formula  space group  case  theory  result  experiment
Na2La2SbCl5  I4/mmm  at 1 GPa  GW (G0W0@HSE06)  theoretical band gap 0.6 eV  -
ordered In<sub>0.5</sub>Ga<sub>0.5</sub>As  P3m1  +2.4% biaxial strain in the (10-10) plane, other dimensions held  r2SCAN  mean distance to the nearest neighbour 2.565 Å; shortest distance from In to its first shell of neighbours 2.622 Å; longest distance from In to its first shell of neighbours 2.701 Å  -
monoclinic As<sub>2</sub>Te<sub>3</sub>  -  +3% shear strain between [001] and [010]  HSE06+D3(BJ)  theoretical smallest direct gap 0.828 eV  unstrained As2Te3 (C2/m): band gap = 1.0 eV (298 K)
B2 RuAl  Pm-3m  +1.5% shear strain between [001] and [110]  PBEsol  density of states within about 0.2 eV of the Fermi level 0.780 states/eV per atom; mean Fermi velocity 5.642 10⁵ m/s; energy relative to the unstrained cell 1.286 meV/atom; shear stress 2.087 GPa  -